{"formula": "α-quartz SiO2(10-10) with 7.6 vicinal silanols per nm²", "case": "ordered monolayer of the aminosilane C22H49NSi (O-H* + R-SiMe2(NMe2) → O-SiMe2R* + HNMe2, R = octadecyl), 2.55 molecules per nm², 2 per cell", "xc": "BEEF-vdW on rev-vdW-DF2 geometries", "remark": "this kind of calculation missed its lab check; such changes were mostly too negative", "coating-induced work function change Δφ from the vacuum level shift under flat-band conditions [eV]": -1.18}
{"formula": "the gas-phase insertion RhCl(PF3)2 + SiCl2 → Rh(SiCl3)(PF3)2", "xc": "ωB97X-D3(BJ)", "remark": "the bond is only partly broken in the product", "q(Rh) (Hirshfeld, product) [e]": -0.04, "q(Si) (Hirshfeld, product) [e]": 0.20}
{"formula": "conversion of CH3C(O)OOH and Si(NH2)3(SiH3) to CH3COOH and Si(NH2)3(OSiH3) in an aqueous medium", "case": "undissociated molecules at 1 mol/L in pure water, no explicit solvent", "xc": "LC-ωPBE-D3(BJ)/SMD//B3LYP-D4", "remark": "checked against only a few measurements", "free energy of reaction ΔG_r (T = 25 °C) [kJ mol⁻¹]": -540.0}
{"formula": "amorphous multicomponent oxide with In, Ga and Zn cations in a mole ratio of 3:2:1", "case": "O atom (of a hydroxyl; neighbours Ga at 1.99 Å (which has 5 O), In at 2.25 Å (6 O), In at 2.28 Å (6 O); H at 1.008 Å; 1.01 Å from the defect) at interstitial H (charge +1; as a hydroxyl; nearest metals In at 2.6 Å, In at 2.6 Å, Ga at 2.6 Å, Ga at 2.7 Å and In at 3.0 Å)", "xc": "HSE06 ΔSCF on r2SCAN geometries", "remark": "a learned potential made the glass; without the cell's charged background, about 0.2 eV higher per unit of positive charge", "O 1s core-level binding energy shift relative to the O average in the defect-free film [eV]": 1.38}
{"formula": "wurtzite cadmium sulphide", "case": "Ir(Cd) center, with the pure elements as reservoirs", "xc": "rev-vdW-DF2 with HSE06 band edges", "remark": "not checked against measurements", "midgap formation energy [eV]": 3.44, "ground-state defect charge for E_F − E_V = E_g/2 [e]": 1}
{"formula": "beta-Si3N4", "sg": "P63/m", "case": "B on Si's site next to Si on N's site, on the N site with 3 Si neighbours at a mean 1.74 Å, net spin 1 μB at charge -1 and 0 μB at charge -2, in a metastable form at charge -1", "xc": "r²SCAN", "remark": "one charge is never the lowest (negative U); the same atoms are lower as another defect; such values missed their lab check", "emission FWHM at 0 K for electron capture in charge state -1 [eV]": 0.50, "PL band width W(0 K) for hole capture by the -2 state [eV]": 0.51}
{"formula": "hexagonal gallium(III) nitride", "case": "Fe(Ga)–Li(Ga) complex, in its lowest form at each charge", "xc": "DD-r2SCAN", "remark": "not checked against measurements", "relaxation volume at charge -1, Fermi level at the top of the valence band [Å3]": 2.4, "relaxation volume at charge -1, Fermi level at the bottom of the conduction band [Å3]": -3.6, "strain derivative of the defect formation energy, dE_f/dε, for biaxial tension in the (001) plane, q = -1, E_F at the VBM [meV/%]": -34, "strain sensitivity of the defect formation energy under [100] uniaxial tensile stress, signed minimum over orientations (q = -1, Fermi level at VBM) [meV/%]": -21, "strain coefficient of the formation energy (tension positive) for uniaxial loading along [100] with free lateral relaxation, most positive over orientations, charge -1, Fermi level at E_V [meV/%]": -7}
{"formula": "rutile GeO2", "sg": "P42/mnm", "case": "Os on Ge's site, charge 0, spin 1, about D2h symmetry, nucleus: O with 3 Ge at 1.86 to 1.93 Å, 3.47 Å from the atom with the most spin, mean of 4 alike", "xc": "HSE06", "oxygen-17 hyperfine interaction tensor eigenvalue closest to zero [MHz]": -0.91, "¹⁷O principal hyperfine coupling constant (middle by magnitude) [MHz]": -1.27, "¹⁷O A-tensor eigenvalue of largest magnitude [MHz]": -1.99, "core-polarisation term of the isotropic ¹⁷O HFCC [MHz]": 0.04}
{"formula": "bilayer of H-MoSTe (S-Mo-Te from the bottom) in AbA BcB stacking", "case": "sites lettered from the bottom, anions in capitals", "xc": "rev-vdW-DF2 with spin-orbit coupling", "remark": "not checked against measurements; rough, as the gap is nearly or fully closed", "E_VBM relative to the top-surface vacuum level, at k = Γ + 0.03(K − Γ) [eV]": -3.563, "layer 1 contribution to the VBM (layers counted from the bottom) [%]": 97, "layer 2 contribution to the VBM (layers counted from the bottom) [%]": 3, "CBM energy at the K point referenced to the top-surface vacuum level [eV]": -3.531, "fraction of the CBM state localized on layer 1 from the bottom [%]": 0.00, "fraction of the CBM state localized on layer 2 from the bottom [%]": 100}
{"formula": "Ir(111) (clean surface)", "case": "surface Ir atom (bonded to 9 Ir, and to C and Al of the adsorbate; 0.2 Å above the adsorbate-free surface's top heavy atom) beside the adsorbed product of the step AlHMe2 → AlMe2* + H*, coverage 0.98 per nm²", "xc": "r2SCAN on r2SCAN+rVV10 geometries", "remark": "the product may have lower forms", "Ir Bader charge (ground state) [e]": -0.12, "Bader charge of Ir with the core hole (hole charge included) [e]": -0.25}
{"formula": "the reaction Al(acac)Cl* → AlCl* + acac* on Al-terminated NiAl(100)", "case": "acac: acetylacetonate", "xc": "rev-vdW-DF2", "remark": "this method puts whole depositions too far uphill", "reaction energy for separately adsorbed reactants and products [eV]": 0.09}
{"formula": "W(110), with half a layer of O in threefold hollows (2×1)", "case": "O atom (in CH2O; bonded to H and C; donating an H bond to O) of reacted HCOOH (split into CH2O (on W) and O (on W)), coverage 0.88 per nm²", "xc": "r2SCAN ΔSCF on r2SCAN+rVV10 geometries", "remark": "not checked against measurements; other products may be lower", "O 1s BE shift (adsorbate-free surface WF added, ref. O bound to H and C in HCOOH gas) [eV]": -3.56, "initial-state part of the O 1s shift (relative to O bonded to H and C in gaseous HCOOH, after adding the adsorbate-free surface's work function) [eV]": 0.09, "final-state (screening) part of the O 1s shift (relative to O bonded to H and C in gaseous HCOOH, after adding the adsorbate-free surface's work function) [eV]": -3.65}
{"formula": "fluorinated MgO(111), with 13.1 bridging F per nm², after adsorbing 4.4 HF per nm²", "case": "removal of one surface atom as MgF2(g), 0.92 nm² cell", "xc": "r2SCAN+rVV10", "remark": "not checked against measurements; a rebuilt layer, which a real surface needn't reach; an upper bound", "ΔE_rem (minimum over sites found, any ligands supplied by the surface) [eV]": 5.21}
{"formula": "luzonite Ga3AlAs4", "sg": "P-43m", "case": "Ca on Ga's site, an ordered alloy", "xc": "r2SCAN with HSE06 band edges", "remark": "this method missed its lab check on levels", "ZPL of the conduction-band-to-defect transition (initial charge state 0) [eV]": 1.45}
{"formula": "(2×1)-reconstructed Si(100) surface with each dimer atom capped by one F", "case": "surface Si atom (bonded to 3 Si, and to C of the adsorbate; 1.4 Å below the adsorbate-free surface's top heavy atom) beside reacted AlEt3 (split into C4H10AlF (with F from the slab, on F) and C2H5 (on Si)), coverage 0.85 per nm²", "xc": "r2SCAN on r2SCAN+rVV10 geometries", "remark": "other products may be lower", "Si Bader charge (ground state) [e]": 0.86, "Bader charge of Si with the core hole (hole charge included) [e]": -0.72}
{"formula": "ordered Hf0.5Zr0.5O2", "sg": "Pc, monoclinic", "case": "Al(Hf)–C(O) complex, polar orthorhombic phase, Hf and Zr in alternate (001) planes, charge 0, spin 1/2, on the O site with 2 Hf and 1 Zr at a mean 2.11 Å, about C1 symmetry", "xc": "PBEsol on HSE06 geometries", "total net spin on aluminum atoms [electrons]": 0.01, "total net spin on carbon atoms [electrons]": 0.69, "total net spin on hafnium atoms [electrons]": 0.02, "total net spin on oxygen atoms [electrons]": 0.23, "total net spin on zirconium atoms [electrons]": 0.04}
{"formula": "OH-terminated α-Al2O3(0001) with 15.3 bridging OH nm⁻²", "case": "band of the antisymmetric deformation of CH3 bonded to Si (6 modes per cell) at the reacting site before the step O-SiMe3* + ZnEt2 → O-ZnEt* + SiMe3Et (earlier: SiMe3(NMe2) binds at O-H and loses NMe2 as HNMe2), 1.4 nm² cell", "xc": "rev-vdW-DF2", "remark": "such values missed their lab check in r2SCAN+rVV10", "intensity-weighted band center in the harmonic approximation [cm-1]": 1443}
{"formula": "monoclinic zirconium dioxide", "sg": "P2_1/c, monoclinic", "case": "Hf(Zr)–N(O) complex, charge +2, spin 1/2, on the O site with 3 Zr at a mean 2.09 Å, about C1 symmetry, nucleus: O with 1 Hf at 2.06 Å and 2 Zr at 2.08 to 2.13 Å, 2.71 Å from the atom with the most spin", "xc": "HSE06", "oxygen-17 hyperfine interaction tensor eigenvalue closest to zero [MHz]": -4.04, "¹⁷O principal hyperfine coupling constant (middle by magnitude) [MHz]": -4.10, "¹⁷O A-tensor eigenvalue of largest magnitude [MHz]": -17.3, "core-polarisation term of the isotropic ¹⁷O HFCC [MHz]": 3.46}
{"formula": "NbN (niobium mononitride)", "sg": "Fm-3m, cubic", "case": "in compression along [110], other stresses relaxed", "xc": "r²SCAN", "remark": "in r2SCAN the structure is unstable, or nearly so, even before it's strained", "energy increase ΔE over the unstrained state at 7% compressive strain [meV atom⁻¹]": 43.7, "energy increase ΔE over the unstrained state at 8% compressive strain [meV atom⁻¹]": 51.5}
{"formula": "In-Zn-O in the amorphous phase (In:Zn at. ratio 5:1)", "case": "O atom (neighbours In at 2.08 Å (which has 5 O), In at 2.12 Å (5 O), In at 2.21 Å (6 O), Zn at 2.25 Å (5 O); 3.72 Å from the defect) at an O vacancy holding two H (charge 0; as two H on metals; the missing O was bonded to 3 In; nearest metals In at 1.8 Å, In at 2.3 Å, In at 2.4 Å, In at 3.1 Å and In at 3.3 Å)", "xc": "LAK on r2SCAN geometries", "remark": "such values missed their lab check; a learned potential made the glass", "¹⁷O QCC (C_Q) [MHz]": 4.09, "asymmetry η_Q of the quadrupole coupling tensor": 0.40}
{"formula": "the reaction Al(CH3)* + H* → Al* + CH4* on Al/Ru-terminated RuAl(110)", "xc": "harmonic transition-state theory on r2SCAN+rVV10//rev-vdW-DF2", "remark": "the same calculation in rev-vdW-DF2 missed its lab check on barriers; the slab's lower magnetic state isn't used", "log10 of the site-normalized forward rate constant in s⁻¹ at unit coverages, 200 °C": -7.3, "log10 of the site-normalized forward rate constant in s⁻¹ at unit coverages, 300 °C": -3.8, "log10 of the site-normalized forward rate constant in s⁻¹ at unit coverages, 400 °C": -1.4, "log10 of the reverse rate constant in s⁻¹ at 300 °C, per site at unit coverages": 2.0}
{"formula": "ZB gallium(III) arsenide", "case": "Cu(Ga) center, net spin 2 μB at charge 0 and 1 μB at charge -1", "xc": "HSE06 + one-dimensional multiphonon theory", "remark": "from an extrapolated curve; such values missed their lab check badly, and real capture can be far faster", "direct nonradiative multiphonon hole capture cross section at T = 300 K, initial charge state -1 [cm²]": 4.9e-14, "direct nonradiative multiphonon hole capture cross section at T = 150 K, initial charge state -1 [cm²]": 2.7e-14, "direct nonradiative multiphonon hole capture cross section at T = 450 K, initial charge state -1 [cm²]": 6.6e-14, "hole trapping coefficient at 300 K via direct multiphonon emission, trap charge state -1 prior to capture [cm³/s]": 7.5e-07, "E_a of the hole-capture cross-section σ_p(T) around 300 K (initial charge state q = -1) [eV]": 0.02}
{"formula": "initially bare InP(110), after adsorbing 4.1 O per nm²", "case": "removal of one surface atom as PO(g), 1.47 nm² cell", "xc": "RPBE//r2SCAN+rVV10", "remark": "not checked against measurements; a rebuilt layer, which a real surface needn't reach; an upper bound", "ΔE_rem (minimum over sites found, any ligands supplied by the surface) [eV]": 3.75}
{"formula": "V2N", "sg": "P-31m", "case": "Ti on V's site", "xc": "RPBE on r2SCAN geometries", "remark": "not checked against measurements", "dissolution energy of Ti with elemental bulk Ti and V as reference states [eV]": -0.52}
{"formula": "HfC (hafnium monocarbide)", "sg": "Fm-3m, cubic", "case": "Y diffusing by the vacancy mechanism, on Hf's site, paired with a vacancy of Hf, rich limits set by the pure elements or spontaneous vacancies, ignoring other compounds", "xc": "optB86b-vdW on r2SCAN geometries", "remark": "the same calculation in r2SCAN missed its lab check; a lower path may be missing; diffusion in real samples may be far faster", "diffusion activation energy at the equilibrium vacancy concentration under Hf-rich conditions [eV]": 12.67, "diffusion activation energy at the equilibrium vacancy concentration under C-rich conditions [eV]": 11.26}
{"formula": "clean (110)-oriented AlAs surface", "case": "reaction Ga(C2H5)3(g) → Ga(C2H5)2* + C2H5* (dissociative adsorption; Ga(C2H5)2 goes to the As atom and C2H5 to the Al atom) at two bonded surface atoms (bare Al and bare As), 1.36 nm² cell", "xc": "r2SCAN+rVV10", "remark": "this method missed its lab check on barriers; a lower path may exist", "forward reaction barrier from the adsorbed state [eV]": 0.23, "TS energy vs. separated reactants [eV]": -1.34, "activation energy of the reverse reaction [eV]": 0.56, "maximum uphill energy along the reaction pathway, from any state to any later one [eV]": 0.23}
{"formula": "mixed H/Br-terminated Ge(110), made from the one-H-per-top-Ge-atom surface by replacing 2.2 H per nm² with Br", "case": "removal of one surface atom as GeBr(g), 1.36 nm² cell", "xc": "RPBE//r2SCAN+rVV10", "remark": "not checked against measurements; an upper bound", "ΔE_rem (minimum over sites found, any ligands supplied by the surface) [eV]": 3.05}
{"formula": "Pt(111), with a quarter layer of O in fcc hollows (2×2)", "case": "C atom (in C9H9O3Ru; bonded to 3 C and Ru; one of 2 alike) of the adsorbed product of the step Ru(dmbd)(CO)3 → C9H9O3Ru* + H* (Ru(dmbd)(CO)3 dissociates at a C-H bond of one of the diene's methyls; dmbd = 2,3-dimethylbutadiene), coverage 0.94 per nm²", "xc": "PBEsol ΔSCF on r2SCAN+rVV10 geometries", "remark": "its lab check passed, but had no case like this; the program warned about the relaxation's electronic state; the product may have lower forms", "C 1s binding energy (referenced to the Fermi level, calibrated to one measured line) [eV]": 284.20}
{"formula": "transfer of one hydrogen atom from CH3CH(CH3)OH* to the surface, leaving CH3CH(CH3)O*, on Rh(111) initially covered with 1.9 Cp rings/nm²", "case": "1.57 nm² cell", "xc": "rev-vdW-DF2", "oxygen-hydrogen distance in the activated complex (bond being broken) [Å]": 1.51, "rigid-slab imaginary frequency at the first-order saddle point, given as a positive number [cm-1]": 627, "Bader charge on the adsorbate in the transition state (net) [e]": -0.31, "ΔE_ZPE‡ for the forward reaction [eV]": -0.23}
{"formula": "Mo3Si (trimolybdenum silicide)", "sg": "Pm-3n, cubic", "case": "Ca(Mo) center, rich limits set by the pure elements or spontaneous vacancies, ignoring other compounds", "xc": "RPBE on r2SCAN geometries", "remark": "not checked against measurements", "solution energy of Ca under Mo-rich conditions, relative to bulk Ca [eV]": 2.93, "solution energy of Ca under Si-rich conditions, relative to bulk Ca [eV]": 2.53}
{"formula": "Ni2Al3", "sg": "P-3m1, trigonal", "case": "random substitution of nickel by chlorine, 6.0 per 100 lattice sites, or 15% of the Ni sites", "xc": "PBEsol", "remark": "the lattice partly rebuilt itself on relaxing", "RMS atomic displacement from lattice sites [Å]": 0.38, "ε_max, largest principal strain against the volume-matched perfect crystal, in any cell, ±2 pp [%]": 2.6}
{"formula": "amorphous multicomponent oxide with In, Ga and Zn cations in a mole ratio of 10:1:1", "case": "Ga atom (bonded to 5 O at 1.89 to 2.00 Å), defect-free, quenched sample 6", "xc": "r2SCAN with semicore states", "remark": "such values missed their lab check; a learned potential made the glass", "⁷¹Ga NMR quadrupolar coupling parameter C_Q [MHz]": 25.8}